CsMn2PdBr8 (cesium manganese palladium bromide) [P-1] was studied in r²SCAN+U+rVV10, where its calculated smallest direct band-gap energy E_g,dir equals 0.53 eV. C3H4N2S [Pbca] was studied in HSE, where its calculated smallest direct band-gap energy E_g,dir equals 4.27 eV and its calculated band gap with SOC equals 4.27 eV. MnInTiTe3 (manganese indium titanium telluride) [P2_1/m] was studied in HSE, where its calculated smallest direct band-gap energy E_g,dir equals 0.85 eV and its calculated band gap with SOC equals 0.73 eV. CaLaAlO4 [I4mm] was studied in HSE, where its calculated smallest direct band-gap energy E_g,dir equals 4.93 eV and its calculated band gap with SOC equals 4.48 eV. Br4I2K2Th [I4/mmm] was studied in r²SCAN+rVV10, where its calculated smallest direct band-gap energy E_g,dir equals 4.00 eV and its calculated band gap with SOC equals 3.79 eV. Within HSE, KNaO4S [P-3m1] is found to have a calculated smallest direct band-gap energy E_g,dir of 7.29 eV and a calculated band gap with SOC of 7.19 eV. Within r²SCAN+rVV10, C4H12N2O9SU [C2/m] is found to have a calculated smallest direct band-gap energy E_g,dir of 2.74 eV and a calculated band gap with SOC of 2.35 eV. Rb2TbErSe4 (rubidium terbium erbium selenide) [P2/m] was studied in r²SCAN+rVV10 (remark: 4f levels left out), where its calculated smallest direct band-gap energy E_g,dir equals 2.23 eV. Within r²SCAN+rVV10, Fr2ZnTiS4 [Fddd] is found to have a calculated smallest direct band-gap energy E_g,dir of 2.68 eV, a calculated band gap with SOC of 2.68 eV and a calculated direct band gap with SOC of 2.68 eV. Within HSE, Mn2O14Pr3Sb3 [R-3m] (remark: 4f levels left out) is found to have a calculated smallest direct band-gap energy E_g,dir of 2.40 eV and a calculated band gap with SOC of 2.39 eV. KNa2MnBr6 (potassium sodium manganese bromide) [P1] was studied in HSE, where its calculated smallest direct band-gap energy E_g,dir equals 1.17 eV. Within HSE, lanthanum nickel manganite (La2NiMnO6) [C2/m] is found to have a calculated smallest direct band-gap energy E_g,dir of 3.35 eV.